Compound & Symmetry & Case & Theory & Result \\
\hline
BaCaW$_2$O$_8$ & C2 & nitrogen dopant on an oxygen site (N$_{O}$) (site 2 of 2), on 1 of 16 sublattice sites & PBE & M$_{tot}$ per cell 1 Bohr magnetons; maximum local spin moment 0.481 Bohr magnetons \\
(11$\bar{2}$0)-oriented Be$_2$YTaSi$_2$ surface & P$\bar{3}$m1 & film 3.7 angstroms in thickness & PBEsol & workfunction 4.25 eV \\